Calculated properties

According to Boltzmann equation in PET-OMat, on a structure that the potential relaxed and DFT didn't, popovite (As2Cu5O10) (temperature: 300) (remark: without scattering by spins) has an average lattice thermal conductivity at room temperature from the Boltzmann transport equation with a machine-learned potential of 2.67 W m-1 K-1, a lattice thermal conductivity along the most conductive direction at room temperature from the Boltzmann transport equation with a machine-learned potential of 4.15 W m-1 K-1, a lowest principal lattice thermal conductivity (LTC) at room temperature from a phonon BTE calculation with a machine learning potential (MLP) of 1.23 W m-1 K-1, an anisotropy factor κ_lat(max)/κ_lat(min) at room temperature from the BTE with MLIP force constants of 3.38, a Tr(κ_L)/3 of the isotope-pure crystal at room temperature from the phonon Boltzmann equation with an ML interatomic potential of 2.67 W m-1 K-1 and a κ_lat (a axis, 300 K, MLIP-BTE) of 3.43 W m-1 K-1.
According to Boltzmann equation in PET-MAD, on a structure that the potential relaxed and DFT didn't, MoSi2-type Al2Os (temperature: 300) has an average lattice thermal conductivity at room temperature from the Boltzmann transport equation with a machine-learned potential of 22.74 W m-1 K-1, a lattice thermal conductivity along the most conductive direction at room temperature from the Boltzmann transport equation with a machine-learned potential of 24.20 W m-1 K-1, a lowest principal lattice thermal conductivity (LTC) at room temperature from a phonon BTE calculation with a machine learning potential (MLP) of 19.80 W m-1 K-1, an anisotropy factor κ_lat(max)/κ_lat(min) at room temperature from the BTE with MLIP force constants of 1.22, a Tr(κ_L)/3 of the isotope-pure crystal at room temperature from the phonon Boltzmann equation with an ML interatomic potential of 23.08 W m-1 K-1 and a MLIP-predicted mean relative line width of the phonon modes at room temperature from the Peierls-Boltzmann equation of 0.70 %.
At the Boltzmann equation in PET-MAD, on a structure that the potential relaxed and DFT didn't level, Be3N2 (space group P63/mmc) (temperature: 300) shows an average lattice thermal conductivity at room temperature from the Boltzmann transport equation with a machine-learned potential of 19.67 W m-1 K-1, a lattice thermal conductivity along the most conductive direction at room temperature from the Boltzmann transport equation with a machine-learned potential of 20.46 W m-1 K-1, a lowest principal lattice thermal conductivity (LTC) at room temperature from a phonon BTE calculation with a machine learning potential (MLP) of 19.28 W m-1 K-1, an anisotropy factor κ_lat(max)/κ_lat(min) at room temperature from the BTE with MLIP force constants of 1.06, a Tr(κ_L)/3 of the isotope-pure crystal at room temperature from the phonon Boltzmann equation with an ML interatomic potential of 19.81 W m-1 K-1 and a MLIP-predicted mean relative line width of the phonon modes at room temperature from the Peierls-Boltzmann equation of 3.20 %.
At the Boltzmann equation in PET-OMat, on a structure that the potential relaxed and DFT didn't level, cubic Ti-Ni compound Ti2Ni (space group Fd-3m, cubic) (temperature: 300) (remark: without scattering by electrons or spins; metallic, and in good metals electrons carry most of the heat; the lattice part leaves out scattering by electrons, so may be too high) shows an average lattice thermal conductivity at room temperature from the Boltzmann transport equation with a machine-learned potential of 2.01 W m-1 K-1, a lattice thermal conductivity along the most conductive direction at room temperature from the Boltzmann transport equation with a machine-learned potential of 2.01 W m-1 K-1, a lowest principal lattice thermal conductivity (LTC) at room temperature from a phonon BTE calculation with a machine learning potential (MLP) of 2.01 W m-1 K-1, an anisotropy factor κ_lat(max)/κ_lat(min) at room temperature from the BTE with MLIP force constants of 1.00, a Tr(κ_L)/3 of the isotope-pure crystal at room temperature from the phonon Boltzmann equation with an ML interatomic potential of 2.03 W m-1 K-1 and a κ_lat (a axis, 300 K, MLIP-BTE) of 2.01 W m-1 K-1.
At the Boltzmann equation in PET-MAD, on a structure that the potential relaxed and DFT didn't level, tetragonal Mg-Pd compound MgPd8 (space group I4/mmm, tetragonal) (temperature: 300) (remark: without scattering by electrons; metallic, and in good metals electrons carry most of the heat; the lattice part leaves out scattering by electrons, so may be too high) shows an average lattice thermal conductivity at room temperature from the Boltzmann transport equation with a machine-learned potential of 4.97 W m-1 K-1, a lattice thermal conductivity along the most conductive direction at room temperature from the Boltzmann transport equation with a machine-learned potential of 5.53 W m-1 K-1, a lowest principal lattice thermal conductivity (LTC) at room temperature from a phonon BTE calculation with a machine learning potential (MLP) of 4.70 W m-1 K-1, an anisotropy factor κ_lat(max)/κ_lat(min) at room temperature from the BTE with MLIP force constants of 1.18, a Tr(κ_L)/3 of the isotope-pure crystal at room temperature from the phonon Boltzmann equation with an ML interatomic potential of 5.05 W m-1 K-1 and a κ_lat (a axis, 300 K, MLIP-BTE) of 4.70 W m-1 K-1.